First-principles data

* Na2KP, slab model of the (110) surface, about 8 Å thick (on the ordered crystal's own axes), with Ag for the outermost Na: PBEsol+D3(BJ) calculated E_gap 0.00 eV
* Cd4PbTe5 [#44]: HSE06 calculated E_gap 1.81 eV
* PdAs2O6 [P-31m], (11-20) surface, 7.3 Å film: PBEsol (remark: doubtful: the gap is so narrow that the bands may be crossed or inverted) calculated E_gap 0.09 eV
* KCsSe [#129]: SOGGA11 (remark: doubtful: it relaxed to a cell whose proportions differ from the given one's by over 8%) calculated E_gap 2.61 eV
* Mo2Zr2SiGe [#11]: HSE06 calculated E_gap 0.00 eV
* VAu8 [I4/mmm], (001) surface, 6.0 Å film: HSE06 (remark: not the ground state) calculated E_gap 0.00 eV
* (100)-oriented GaCuZr surface [#62], 9.7 Å film: r²SCAN calculated E_gap 0.00 eV
* Pd3Mg2Sb, slab model of the (11-20) surface, about 9 Å thick (on the ordered crystal's own axes), with Cd for the outermost Mg: HSE06 calculated E_gap 0.00 eV
* BiSeBr [P63mc], sheet, 1 layer: HSE06+D3 calculated E_gap 2.24 eV [observed: bulk BiSeBr (Pnma): optical gap 1.54 eV (light polarised E perpendicular to c)]
* SnCsS3 [#2]: TASK calculated E_gap 2.57 eV [observed: band gap 2.44 eV (triclinic)]
* (010)-oriented Hg2MgTe3 surface [#9], 6.9 Å film: HISS calculated E_gap 2.14 eV
* (11-20)-oriented SnAlMn4C2 surface [#187], 7.3 Å film: HSE06 (remark: not the ground state) calculated E_gap 0.00 eV